DFT-r2SCAN gives Ga1 La2 Ni1 O6 (space group No. 12) (treated as non-magnetic) a lattice constant a of 9.450 Å, a lattice constant b of 5.438 Å, a lattice constant c of 5.508 Å, a density of 7.240 g/cm³ and a mean distance to the nearest neighbour of 2.038 Å.